Crystal, System, Functional, Remark, "Energy above the monoclinic bulk (space group P21/c), with H2O referenced to the free molecule at 0 K [meV per cation]"
a free-standing (101) film of 2 cation layers cut from tetragonal (P42/nmc) HfO2, "indexed on a 3.6 × 3.6 × 5.2 Å cell, with 4 H2O taken up on each face per 45 Å² cell", PBEsol on r²SCAN+rVV10 geometries, not checked against measurements; it may have no barrier to the lower form; only metastable, -123.2